Calculated properties

Q: What does DD-PBE0 + transition-state theory with r²SCAN prefactors give for H at an interstitial site in a-InGaZnO4 (average over sites) (remark: a learned potential made the glass; not checked against measurements; only 18 of 64 sites gave a value; in r2SCAN it would probably ionise first at some sites; a larger cell would probably lower r2SCAN's barrier at most sites)?
A: The common logarithm of the jump frequency in s⁻¹, lowest-barrier step from H on a metal to a hydroxyl group, charge -1, 100 °C is -3.0, the common logarithm of the jump frequency in s⁻¹, lowest-barrier step from H on a metal to a hydroxyl group, charge -1, 250 °C is 1.7 and the common logarithm of the jump frequency in s⁻¹, lowest-barrier step from H on a metal to a hydroxyl group, charge -1, 400 °C is 4.3.

Q: What does DD-PBE0 + transition-state theory with r²SCAN prefactors give for an O vacancy in amorphous In-Ga-Zn oxide (In:Ga:Zn = 1:4:1) (mean over sites) (remark: a learned potential made the glass; not checked against measurements)?
A: The common logarithm of the vacancy jump frequency in s⁻¹ over the lowest barrier, charge state +2, at 100 °C is 2.9, the common logarithm of the vacancy jump frequency in s⁻¹ over the lowest barrier, charge state +2, at 250 °C is 5.9 and the common logarithm of the vacancy jump frequency in s⁻¹ over the lowest barrier, charge state +2, at 400 °C is 7.6.

Task: estimate the r²SCAN + transition-state theory result for a doubly H-occupied O vacancy in amorphous In2O3 (average over sites) (remark: a learned potential made the glass; not checked against measurements; in r2SCAN it would probably ionise first at some sites).
Answer: log10(k/s⁻¹) of the lowest-barrier metal-to-metal H hop at 100 °C, q = 0 3.3, log10(k/s⁻¹) of the lowest-barrier metal-to-metal H hop at 250 °C, q = 0 6.0 and log10(k/s⁻¹) of the lowest-barrier metal-to-metal H hop at 400 °C, q = 0 7.5